Calculated properties

[DFT-r2SCAN] UOTe (P4/nmm, tetragonal): n(U 6d) per atom summed over filled states = 1.9, U 6d-band center vs. EF (occupied states) = -4.47 eV, n(U 5f) per atom summed over filled states = 2.9, U 5f-band center vs. EF (occupied states) = -0.86 eV, n(O 2p) per atom summed over filled states = 4.6, O 2p-band center vs. EF (occupied states) = -5.38 eV
[DFT-r2SCAN] La₃Ag₄Ga₄ (Immm, orthorhombic): n(La 5d) per atom summed over filled states = 2.1, La 5d-band center vs. EF (occupied states) = -2.07 eV, n(La 4f) per atom summed over filled states = 0.1, La 4f-band center vs. EF (occupied states) = -1.46 eV, n(Ag 4d) per atom summed over filled states = 9.7, Ag 4d-band center vs. EF (occupied states) = -5.17 eV
[DFT-r2SCAN] KInZrF6 (P-31c): n(K 3p) per atom summed over filled states = 6.0, normalized first moment of the occupied K 3p projected density of states about the VBM = -11.91 eV, n(In 5s) per atom summed over filled states = 1.9, normalized first moment of the occupied In 5s projected density of states about the VBM = -0.97 eV, n(In 5p) per atom summed over filled states = 0.3, normalized first moment of the occupied In 5p projected density of states about the VBM = -4.30 eV
[r2SCAN+rVV10] CsAgGa₂Br₈ (P-3, trigonal): n(Cs 5p) per atom summed over filled states = 6.0, normalized first moment of the occupied Cs 5p projected density of states about the VBM = -7.02 eV, n(Ag 4d) per atom summed over filled states = 9.9, normalized first moment of the occupied Ag 4d projected density of states about the VBM = -1.87 eV, n(Ga 4s) per atom summed over filled states = 1.0, normalized first moment of the occupied Ga 4s projected density of states about the VBM = -7.55 eV
[r2SCAN+rVV10] C7H5NO5Pb (P21/c): n(Pb 6p) per atom summed over filled states = 0.9, normalized first moment of the occupied Pb 6p projected density of states about the VBM = -3.52 eV, n(C 2p) per atom summed over filled states = 2.5, normalized first moment of the occupied C 2p projected density of states about the VBM = -5.37 eV, n(O 2p) per atom summed over filled states = 4.8, normalized first moment of the occupied O 2p projected density of states about the VBM = -3.32 eV
[DFT-r2SCAN] Ni8RhSe8 (Fm-3m): n(Ni 3d) per atom summed over filled states = 8.8, Ni 3d-band center vs. EF (occupied states) = -2.30 eV, n(Rh 4d) per atom summed over filled states = 8.1, Rh 4d-band center vs. EF (occupied states) = -3.15 eV, n(Se 4p) per atom summed over filled states = 4.5, Se 4p-band center vs. EF (occupied states) = -4.89 eV
[DFT-r2SCAN] SrCa3Pt2 (Pmc21): n(Pt 5d) per atom summed over filled states = 9.5, Pt 5d-band center vs. EF (occupied states) = -2.98 eV
[r2SCAN+rVV10] Sr₄OBr₆ (P6₃mc, hexagonal): n(O 2p) per atom summed over filled states = 5.4, normalized first moment of the occupied O 2p projected density of states about the VBM = -0.28 eV, n(Br 4p) per atom summed over filled states = 5.7, normalized first moment of the occupied Br 4p projected density of states about the VBM = -1.50 eV
[DFT-r2SCAN] Y2RhIrIn4 (Amm2): n(Y 4d) per atom summed over filled states = 2.0, Y 4d-band center vs. EF (occupied states) = -2.50 eV, n(Rh 4d) per atom summed over filled states = 8.5, Rh 4d-band center vs. EF (occupied states) = -2.31 eV, n(Ir 5d) per atom summed over filled states = 8.2, Ir 5d-band center vs. EF (occupied states) = -2.43 eV
[r2SCAN+U] TlPuSn₂I₈ (P2/m, monoclinic): n(Sn 5s) per atom summed over filled states = 2.0, normalized first moment of the occupied Sn 5s projected density of states about the VBM = -5.66 eV, n(Sn 5p) per atom summed over filled states = 1.6, n(I 5p) per atom summed over filled states = 5.2, normalized first moment of the occupied I 5p projected density of states about the VBM = -1.92 eV
[r2SCAN+rVV10] YGaTe₂ (R-3m, rhombohedral): n(Y 4d) per atom summed over filled states = 1.9, n(Ga 4s) per atom summed over filled states = 1.9, Ga 4s-band center vs. EF (occupied states) = -4.92 eV, n(Ga 4p) per atom summed over filled states = 1.2, n(Te 5s) per atom summed over filled states = 1.7, Te 5s-band center vs. EF (occupied states) = -11.96 eV
[r2SCAN+rVV10] Sn5Se4 (P21/c): n(Sn 5s) per atom summed over filled states = 1.7, normalized first moment of the occupied Sn 5s projected density of states about the VBM = -6.59 eV, n(Sn 5p) per atom summed over filled states = 2.1, n(Se 4p) per atom summed over filled states = 4.5, normalized first moment of the occupied Se 4p projected density of states about the VBM = -3.15 eV